DFT results

| compound | system | functional | remark | result |
|---|---|---|---|---|
| SiO2(101) surface (α-cristobalite) bearing 4.9 OH/nm² as single silanols | reaction O-Sn(NMe2)3* + OH → O-Sn(NMe2)2(NMeCH2)* + H2O (hydrogen abstraction by a radical; following O-H* + Sn(NMe2)4 → O-Sn(NMe2)3* + HNMe2; the grafted Sn is bonded to one O of the surface), surface cell area 1.63 nm² | r²SCAN+rVV10 | - | ZPE correction to the transition state energy, referenced to the separated reactants -0.01 eV; zero-point energy correction to the reaction energy from the separated reactants to the separated products -0.04 eV |
| B- and P-doped silica glass with B:P:Si = 3:2:14 (simulated as Si28B6P4O75) | reaction Si-O + NH3 → Si-NH2 + H-O of one molecule with one Si-O bond, attack on Si bonded to 4 O, cleaving one typical 1.64 Å bond to O that bridges 2 Si at 128° | r²SCAN+rVV10 | the glass is a bond-switching model; rough, as the saddle's unstable mode wasn't resolved | zero-point energy correction to the transition-state energy relative to the free gas and the empty glass 0.02 eV |